DFT results

crystal, case, functional, remark, ΔΔE_ads vs. clean surface (positive = weaker binding) [eV]
Ru(dmbd)(CO)3 adsorbed on Ru(0001) precovered with 7.5 H per nm², "1.59 nm² cell, dmbd: 2,3-dimethylbutadiene", optB88-vdW//rev-vdW-DF2, the same calculation in rev-vdW-DF2 missed its lab check on clean surfaces; a ligand is bound by another atom than usual; an adsorbed state may be short-lived, 0.25
MoO2Br2 adsorbed on Mo(321) precovered with 10.8 H per nm², 1.11 nm² cell, optB88-vdW//rev-vdW-DF2, the same calculation in rev-vdW-DF2 missed its lab check on clean surfaces; it may split as it lands; a ligand has nearly left the adsorbed molecule; an adsorbed state may be short-lived, 1.56